Simulation summary

DFT-PBEsol predicts that HfMoNb [P4/nmm] has a lowest optical phonon at the zone centre (negative if imaginary) of 13.17 cm⁻¹.
HSEsol predicts that Na2Sb2Th [P-3m1] has a lowest optical phonon at the zone centre (negative if imaginary) of 89.03 cm⁻¹.
DFT-PBEsol predicts that CoTa2W2 [I4/mmm] (remark: not the ground state) has a lowest optical phonon at the zone centre (negative if imaginary) of 93.38 cm⁻¹.
PET-OMat-S (machine-learned potential) gives Ni6AlS2 [I4mm] a lowest optical phonon at the zone centre (negative if imaginary) of 40.30 cm⁻¹.
MACE-MPA-0 (machine-learned potential) predicts that GdP2Sc [R-3m] has a lowest optical phonon at the zone centre (negative if imaginary) of 138.0 cm⁻¹.
DFT-PBEsol gives Lu3Bi3Al2N [Fmm2] a lowest optical phonon at the zone centre (negative if imaginary) of -91.37 cm⁻¹.
MACE-MPA-0 (machine-learned potential) predicts that AgCo4Ru2 [R3m] has a lowest optical phonon at the zone centre (negative if imaginary) of 50.70 cm⁻¹.
DFT-HSE06 gives Ag4Ca2In3Mg [P-4m2] a lowest optical phonon at the zone centre (negative if imaginary) of 40.04 cm⁻¹.